First-principles data

HSEsol run on ordered Mg0.5Hg0.25Zn0.25Te (P3m1), (11-20) face, 9.0 Å thick layer finished: calculated Eg (direct) = 2.361 eV
GGA-PBEsol run on Mg2AgInSe4 (Cm), (010) face, 8.5 Å thick layer finished: calculated Eg (direct) = 1.304 eV